Rb2ZnAsH in P2_1/m, neutral V_Rb center (17-fold site), relative to the pure elements, supercell of 30 atoms / DFT-PBEsol / formation energy: 2.11 eV
NbMoS3Se in P1, Sb substituting for Se, 1 in 6 / rVV10 / substitution energy: 1.49 eV
WCr2, (001) film, about 13 Å thick, with Mo for the outermost Cr / MS1 / density of states within about 0.2 eV of the Fermi level: 0.746 states/eV per atom
Sc3MnAl3Si2 in P-62m, (10-10) face, d_slab = 11.4 Å / SevenNet-0 (machine-learned potential) (remark: not the ground state) / surface energy: 1.40 J/m²
L21 NbRu2Al, Pb_Nb center, sublattice concentration 1/8 / PET-MAD-S 1.6 (machine-learned potential) / substitution energy: 2.75 eV
TiRu2Si, (110)-oriented slab, t ≈ 15 Å, outermost Si atoms replaced with Ge / DFT-PBEsol / work function: 4.39 eV
Rh2In2Sn in P-3m1 / PBEsol+DMFT / largest lasting moment of a d shell in the paramagnet: 0.000 μB / largest instantaneous moment of a d shell: 1.131 μB / mass enhancement of the quasiparticles: 1.076
Sc2HfRu3 in P4/mmm, (101) face, d_slab = 9.1 Å / HSE12 / density of states within about 0.2 eV of the Fermi level: 0.344 states/eV per atom
AsNbO4 in P-1, neutral Cu_i center, relative to the pure elements, supercell of 36 atoms / rVV10 / formation energy: 1.77 eV
Zr3GeN2 in P6_3/mmc / DFT-HSE06 / density of states within about 0.4 eV of the Fermi level: 0.280 states/eV per atom
MgRhPdZn in F-43m / DFT-PBEsol / formation energy: -0.55 eV per atom
YCu4 in I4/mmm / DFT-r2SCAN / calculated band gap: 0.00 eV
RhPtNiAl3 in P4mm / DFT-r2SCAN / density of states within about 0.2 eV of the Fermi level: 0.345 states/eV per atom
Ti3Rh4Au in R-3m, (10-10) face, d_slab = 6.3 Å / DFT-r2SCAN / density of states within about 0.2 eV of the Fermi level: 0.750 states/eV per atom
In2GaAlP4 in Pc, neutral In_P center (next to 1 Al, 2 Ga and 1 In), 32-site supercell / r2SCAN+D3(BJ)-ATM (remark: doubtful: the moment doesn't fit the electron count, so bands are partly filled on this k-mesh) / net spin moment of the cell: 1.333 μB / largest spin moment on one atom: 0.158 μB
RbMnO4 in Pnma, (001) surface, 11.4 Å film / DFT-PBEsol / ionization potential: 7.37 eV
Cd4S3Te in Cm / Stillinger-Weber (force field) (remark: without LO-TO splitting) / highest zone-center phonon frequency: 367 cm⁻¹
Ag2Cu3Al8 in Cmmm, (110) face, d_slab = 13.7 Å / OFR2 / work function: 4.28 eV
AgBi3O4Br2 in Amm2 / DFT-PBEsol / formation energy: -1.07 eV per atom
TiNb4C4 in I4/m, neutral Nb_Ti center, relative to the pure elements, supercell of 36 atoms / r2SCAN+D3(BJ) / formation energy: 0.69 eV
LaRh2P2 in Fmmm, As_P center (4-fold site), sublattice concentration 1/12 / r2SCAN+SOC (remark: doubtful: it includes the strain energy of another functional's geometry) / substitution energy: 0.64 eV
MgLa2P2 in P4/mbm / SevenNet-l3i5 (machine-learned potential) / volume: 24.5 Å³ per atom
NaYTl2Cl6 in R-3, (11-20) face, d_slab = 15.0 Å / DFT-HSE06 / mean distance to the nearest neighbour: 2.716 Å / distance between the film's outermost nuclei: 14.12 Å / shortest distance between two atoms: 2.532 Å
Ag2CdSiSSe3 in Cm, (010) face, d_slab = 4.1 Å / HISS / ionization potential: 6.33 eV